{"compound": "tungsten on gallium's site with extra hydrogen near the interface of amorphous SiO2 on amorphous InGaZnO4, model 2", "system": "1.8 Å into the amorphous InGaZnO4 from interface 1", "method": "TASK", "remark": "one site in one model; the glass itself may hold the carrier; the passivant doesn't stay bonded at the defect; includes a wider rearrangement of the stack; not checked against measurements", "E(+1/0) − EV, with EV of amorphous InGaZnO4 [eV]": 2.22}